MVS predicts that NbW (Fd3̄m) (-2% [001] uniaxial strain) has an electronic density of states near the Fermi level (within about 0.2 eV) of 0.663 states/eV per atom and an average Fermi velocity of 6.951 10⁵ m/s.